Crystal, Case, Theory, Remark, Al 2p3/2 XPS peak position on a binding-energy scale zeroed at the adsorbate-free surface's vacuum level and calibrated with one measured line [eV]
amorphous Al2O3 with a surface OH density of 7.2 nm⁻², "surface Al atom (bonded to 4 O, and to O of the adsorbate; 1.5 Å below the adsorbate-free surface's top heavy atom) beside reacted HCHO (turned into CH3O2 (with OH from the slab, on Al)), coverage 0.90 per nm²", HSE06 ΔSCF on r²SCAN+rVV10 geometries, "one small patch, and a learned potential made the glass; the surface is metastable, as it has a lower form; its calibration, in a metal, may not carry over; other products may be lower", 79.62